First-principles data

When the reaction Mo(NtBu)2(NMe2)2 → Mo(NtBu)(NMe2)2* + NtBu* (Mo(NtBu)2(NMe2)2 = bis(tert-butylimido)bis(dimethylamido)molybdenum) at a full inhibitor layer of trimethoxy(propyl)silane (bound by Si(nPr)(OMe)3 → SiC5H13O2* + CH2O* + ½ H2; 2.0 per nm²) on Mo(110) (clean surface) (10 Pa gas pressure, 1.54 nm² cell) is calculated with transition-state theory on rev-vdW-DF2//r2SCAN+rVV10 (remark: not checked against measurements; from a constrained structure, not a true saddle; its electronic state is in doubt; the final products' energy is unknown; with estimated vibrations), the log₁₀ of the net reaction rate per surface site (s⁻¹) at 150 °C, side reactions ignored is -81.1, the log₁₀ of the net reaction rate per surface site (s⁻¹) at 250 °C, side reactions ignored is -66.8 and the log₁₀ of the net reaction rate per surface site (s⁻¹) at 350 °C, side reactions ignored is -57.1.
When the reaction MoO2Cl2 → MoO2Cl* + Cl* at a full inhibitor layer of trimethoxy(propyl)silane (bound by Si(nPr)(OMe)3 → SiC5H13O2* + CH2O* + ½ H2; 2.0 per nm²) on W(110) (clean surface) (10 Pa gas pressure, 1.48 nm² cell) is calculated with transition-state theory on rev-vdW-DF2//r2SCAN+rVV10 (remark: not checked against measurements; the adsorbed precursor is ionized, so this holds only at about one per cell; the inhibitors move aside, over an unknown barrier; the product can fall back, so it assumes a further step that takes 1 s; with estimated vibrations), the log₁₀ of the net reaction rate per surface site (s⁻¹) at 250 °C, side reactions ignored is 3.5, the log₁₀ of the net reaction rate per surface site (s⁻¹) at 400 °C, side reactions ignored is -0.3 and the log₁₀ of the net reaction rate per surface site (s⁻¹) at 550 °C, side reactions ignored is -2.8.
We ran transition-state theory on HSE06-D3(BJ)//r2SCAN+rVV10 on the reaction [C2H5O]* + MoCl5 → Cl* + [C2H5O]MoCl4 at a full inhibitor layer of ethanol (bound by EtOH + OH* → C2H5O* + H2O; 5.6 per nm²), less one molecule per cell, on Cu2O(100) with 5.6 bridging OH per nm² (a model of copper's native oxide) (1.43 nm² cell, gas at 10 Pa) (remark: not checked against measurements; from a constrained structure, not a true saddle; in the adsorbed product the ligand only bridges to the surface; its electronic state is in doubt; other bonds change too; with estimated vibrations) and found that its log₁₀ of the net reaction rate per surface site (s⁻¹) at 250 °C, side reactions ignored is 4.1, its log₁₀ of the net reaction rate per surface site (s⁻¹) at 400 °C, side reactions ignored is 4.1 and its log₁₀ of the net reaction rate per surface site (s⁻¹) at 550 °C, side reactions ignored is 4.0.
When the reaction O-H* + Ru(chd)(CO)3 → O-Ru(CO)3(chd·H)* (Ru(chd)(CO)3 = tricarbonyl(1,3-cyclohexadiene)ruthenium) at a full inhibitor layer of (dimethylamino)trimethylsilane (bound by SiMe3(NMe2) + H* → SiC3H9* + C2H7N; 0.7 per nm²) on methylated amorphous SiO2 with 2.8 × 10¹⁴ Si-CH3/cm² and 1.4 × 10¹⁴ OH/cm² (SiOCH model) (10 Pa gas pressure, 1.45 nm² cell) is calculated with transition-state theory on rev-vdW-DF2//r2SCAN+rVV10 (remark: not checked against measurements; from a constrained structure, not a true saddle; one patch of a glass that a learned potential made; the final products' energy is unknown; the slab may have a lower form; with estimated vibrations), the log₁₀ of the net reaction rate per surface site (s⁻¹) at 150 °C, side reactions ignored is -43.5, the log₁₀ of the net reaction rate per surface site (s⁻¹) at 250 °C, side reactions ignored is -35.7 and the log₁₀ of the net reaction rate per surface site (s⁻¹) at 350 °C, side reactions ignored is -30.4.
We ran transition-state theory on ωB97M-V//r2SCAN+rVV10 on the reaction O-H* + MoCp2H2 → O-MoH(C5H5)2* + H2 (MoCp2H2 = bis(cyclopentadienyl)dihydridomolybdenum) on a-Al2O3 (7.2 OH/nm²) (10 Pa gas pressure, 1.11 nm² cell) (remark: r2SCAN+rVV10 missed its lab check on sticking probabilities; one patch of a glass that a learned potential made; the slab has a lower form; with estimated vibrations) and found that its log₁₀ of the net reaction rate per surface site (s⁻¹) at 150 °C, side reactions ignored is -22.2, its log₁₀ of the net reaction rate per surface site (s⁻¹) at 250 °C, side reactions ignored is -17.9, its log₁₀ of the net reaction rate per surface site (s⁻¹) at 350 °C, side reactions ignored is -15.1 and its log₁₀ of the net reaction rate per surface site (s⁻¹) at 450 °C, side reactions ignored is -13.1.
When the reaction W(CO)6 → W(CO)5* + CO* on pristine TiN(100) (10 Pa gas pressure, 1.16 nm² cell) is calculated with transition-state theory on optB88-vdW//r2SCAN+rVV10 (remark: r2SCAN+rVV10 missed its lab check on sticking probabilities; the product can fall back, so it assumes a further step that takes 1 s), the log₁₀ of the net reaction rate per surface site (s⁻¹) at 150 °C, side reactions ignored is 1.0, the log₁₀ of the net reaction rate per surface site (s⁻¹) at 250 °C, side reactions ignored is -1.6, the log₁₀ of the net reaction rate per surface site (s⁻¹) at 350 °C, side reactions ignored is -3.7 and the log₁₀ of the net reaction rate per surface site (s⁻¹) at 450 °C, side reactions ignored is -5.2.
When the reaction Hf(NMe2)4 → C8H23HfN4* + H* (by C-H scission; Hf(NMe2)4 = tetrakis(dimethylamido)hafnium) at a full inhibitor layer of (dimethylamino)trimethylsilane (bound by SiMe3(NMe2) + H* → SiC3H9* + C2H7N; 2.5 per nm²) on disordered RuO2 layer on Ru(0001), with 3.8 OH per nm² (a model of ruthenium's native oxide) (10 Pa gas pressure, 1.57 nm² cell) is calculated with transition-state theory on optB88-vdW//r2SCAN+rVV10 (remark: not checked against measurements; its electronic state is in doubt; one patch of a glass that a learned potential made; the product can fall back, so it assumes a further step that takes 1 s; with estimated vibrations), the log₁₀ of the net reaction rate per surface site (s⁻¹) at 150 °C, side reactions ignored is -18.6, the log₁₀ of the net reaction rate per surface site (s⁻¹) at 250 °C, side reactions ignored is -18.6 and the log₁₀ of the net reaction rate per surface site (s⁻¹) at 350 °C, side reactions ignored is -18.5.
We ran transition-state theory on r2SCAN+rVV10 on the reaction [C5H7O2]* + Ru(EtCp)2 → EtCp* + [C5H7O2]Ru(EtCp)* (Ru(EtCp)2 = bis(ethylcyclopentadienyl)ruthenium) at a full inhibitor layer of acetylacetone (enol) (bound by Hacac + OH* → C5H7O2* + H2O; 2.8 per nm²) on wurtzite-type CoO(0001) surface with a bridging OH coverage of 5.7 nm⁻² (model of the native oxide of Co) (10 Pa gas pressure, 1.40 nm² cell) (remark: not checked against measurements; a structure isn't fully relaxed; from a constrained structure, not a true saddle; the final products' energy is unknown; with estimated vibrations) and found that its log₁₀ of the net reaction rate per surface site (s⁻¹) at 150 °C, side reactions ignored is -70.0, its log₁₀ of the net reaction rate per surface site (s⁻¹) at 250 °C, side reactions ignored is -56.8 and its log₁₀ of the net reaction rate per surface site (s⁻¹) at 350 °C, side reactions ignored is -47.8.
When the reaction [C4H7O2]* + HfCp(NMe2)3 → NMe2* + [C4H7O2]Hf(C5H5)(NMe2)2* (HfCp(NMe2)3 = (cyclopentadienyl)tris(dimethylamido)hafnium) at a full inhibitor layer of butanoic acid (bound by nPrCOOH + OH* → C4H7O2* + H2O; 5.0 per nm²) on a-HfO2 (6.7 OH/nm²) (10 Pa gas pressure, 1.19 nm² cell) is calculated with transition-state theory on ωB97M-V//r2SCAN+rVV10 (remark: not checked against measurements; from a constrained structure, not a true saddle; one patch of a glass that a learned potential made; the final products' energy is unknown; with estimated vibrations), the log₁₀ of the net reaction rate per surface site (s⁻¹) at 150 °C, side reactions ignored is -40.6, the log₁₀ of the net reaction rate per surface site (s⁻¹) at 250 °C, side reactions ignored is -34.2 and the log₁₀ of the net reaction rate per surface site (s⁻¹) at 350 °C, side reactions ignored is -29.9.
We ran transition-state theory on rev-vdW-DF2//r2SCAN+rVV10 on the reaction [C6H6N]* + HfCl4 → Cl* + [C6H6N]HfCl3 at a full inhibitor layer of aniline (bound by aniline + OH* → C6H6N* + H2O; 2.7 per nm²), less one molecule per cell, on a-TiO2 (4.1 OH/nm²) (10 Pa gas pressure, 1.46 nm² cell) (remark: not checked against measurements; in the adsorbed product the ligand only bridges to the surface; no saddle was found; one patch of a glass that a learned potential made; the product can fall back, so it assumes a further step that takes 1 s; the products lie above the transition state; with estimated vibrations) and found that its log₁₀ of the net reaction rate per surface site (s⁻¹) at 150 °C, side reactions ignored is -9.6, its log₁₀ of the net reaction rate per surface site (s⁻¹) at 250 °C, side reactions ignored is -4.0 and its log₁₀ of the net reaction rate per surface site (s⁻¹) at 350 °C, side reactions ignored is -0.3.
We ran transition-state theory on rev-vdW-DF2//r2SCAN+rVV10 on the reaction O-H* + Ru(tmm)(CO)3 → O-Ru(CO)3(tmm·H)* (Ru(tmm)(CO)3 = tricarbonyl(trimethylenemethane)ruthenium) at a full inhibitor layer of bis(dimethylamino)dimethylsilane (bound by SiMe2(NMe2)2 + H* → SiC4H12N* + C2H7N; 2.3 per nm²) on hydroxylated (-111) surface of monoclinic ZrO2, with 4.5 bridging OH groups per nm² (10 Pa gas pressure, 1.33 nm² cell) (remark: not checked against measurements; from a constrained structure, not a true saddle; other bonds change too; the final products' energy is unknown; the reference layer relaxed to a lower form; with estimated vibrations) and found that its log₁₀ of the net reaction rate per surface site (s⁻¹) at 150 °C, side reactions ignored is -52.1, its log₁₀ of the net reaction rate per surface site (s⁻¹) at 250 °C, side reactions ignored is -42.2 and its log₁₀ of the net reaction rate per surface site (s⁻¹) at 350 °C, side reactions ignored is -35.5.
When the reaction Ru(dmbd)(CO)3 → RuC9H10O3(NH2)* (in which the surface's Si-N bond parts, with what it took from the surface in brackets; Ru(dmbd)(CO)3 = tricarbonyl(2,3-dimethylbutadiene)ruthenium) at a full inhibitor layer of acetic acid (bound by AcOH + NH2* → C2H3O2* + NH3; 4.3 per nm²) on amorphous Si3N4, surface groups: 4.3 NH2/nm² + 4.3 NH/nm² (10 Pa gas pressure, 1.16 nm² cell) is calculated with transition-state theory on optB88-vdW//r2SCAN+rVV10 (remark: not checked against measurements; its edge-sharing tetrahedra may be unusually reactive; one patch of a glass that a learned potential made; the slab has a lower form; with estimated vibrations), the log₁₀ of the net reaction rate per surface site (s⁻¹) at 150 °C, side reactions ignored is -14.0, the log₁₀ of the net reaction rate per surface site (s⁻¹) at 250 °C, side reactions ignored is -12.0 and the log₁₀ of the net reaction rate per surface site (s⁻¹) at 350 °C, side reactions ignored is -11.4.
We ran transition-state theory on r2SCAN+rVV10 on the reaction Ru(EtCp)2 → C14H17Ru* + H* (by C-H scission; Ru(EtCp)2 = bis(ethylcyclopentadienyl)ruthenium) at a full inhibitor layer of pentanenitrile (bound by BuCN → C5H8N* + ½ H2; 2.5 per nm²), less one molecule per cell, on Ru(0001) (clean surface) (10 Pa gas pressure, 1.57 nm² cell) (remark: not checked against measurements; assumes that the H is carried off; with estimated vibrations) and found that its log₁₀ of the net reaction rate per surface site (s⁻¹) at 150 °C, side reactions ignored is 2.5, its log₁₀ of the net reaction rate per surface site (s⁻¹) at 250 °C, side reactions ignored is 1.9 and its log₁₀ of the net reaction rate per surface site (s⁻¹) at 350 °C, side reactions ignored is 1.4.
We ran transition-state theory on rev-vdW-DF2//r2SCAN+rVV10 on the reaction Ru(acac)2(CO)2 → Ru(acac)2(CO)* + CO* (with further changes of bonds; Ru(acac)2(CO)2 = bis(acetylacetonato)dicarbonylruthenium) on clean C54-TiSi2(001) (10 Pa gas pressure, 1.57 nm² cell) (remark: this method missed its lab check on sticking probabilities; a lower path may exist; a lower, reacted state exists; includes a rearrangement of the surface; other bonds change too; the adsorbed molecule has a nearly broken bond; the product can fall back, so it assumes a further step that takes 1 s; the slab has a lower form; with estimated vibrations) and found that its log₁₀ of the net reaction rate per surface site (s⁻¹) at 150 °C, side reactions ignored is -14.2, its log₁₀ of the net reaction rate per surface site (s⁻¹) at 250 °C, side reactions ignored is -11.3, its log₁₀ of the net reaction rate per surface site (s⁻¹) at 350 °C, side reactions ignored is -9.4 and its log₁₀ of the net reaction rate per surface site (s⁻¹) at 450 °C, side reactions ignored is -8.0.
When the reaction [C6H6N]* + HfCpCl3 → Cl* + [C6H6N]Hf(C5H5)Cl2 (HfCpCl3 = trichloro(cyclopentadienyl)hafnium) at a full inhibitor layer of aniline (bound by aniline → C6H6N* + ½ H2; 5.4 per nm²), less one molecule per cell, on Cu(111) (clean surface) (10 Pa gas pressure, 1.48 nm² cell) is calculated with transition-state theory on r2SCAN+rVV10 (remark: not checked against measurements; a lower path may exist; with estimated vibrations), the log₁₀ of the net reaction rate per surface site (s⁻¹) at 150 °C, side reactions ignored is -26.4, the log₁₀ of the net reaction rate per surface site (s⁻¹) at 250 °C, side reactions ignored is -21.6 and the log₁₀ of the net reaction rate per surface site (s⁻¹) at 350 °C, side reactions ignored is -18.3.
When the reaction SiH3Me → SiH2Me* + H* (SiH3Me = methylsilane) on bare Si0.5Ge0.5(100), with buckled dimers (p(2×2)) (1.22 nm² cell, gas at 10 Pa) is calculated with transition-state theory on r2SCAN+rVV10 (remark: this method missed its lab check on sticking probabilities; a lower path may exist; one random arrangement of the alloy; the product can fall back, so it assumes a further step that takes 1 s), the log₁₀ of the net reaction rate per surface site (s⁻¹) at 150 °C, side reactions ignored is 2.9, the log₁₀ of the net reaction rate per surface site (s⁻¹) at 250 °C, side reactions ignored is 2.6, the log₁₀ of the net reaction rate per surface site (s⁻¹) at 350 °C, side reactions ignored is 2.4 and the log₁₀ of the net reaction rate per surface site (s⁻¹) at 450 °C, side reactions ignored is 1.6.